Calculated properties

InBNP in R3m
functional: PET-MAD-S 1.6 (machine-learned potential)
lowest optical phonon at the zone centre (negative if imaginary): 138.3 cm⁻¹

ZnCu<sub>2</sub> in I4/mmm, (001) plane strained biaxially by +2%
functional: DFT (r2SCAN)
lowest optical phonon at the zone centre (negative if imaginary): 188.8 cm⁻¹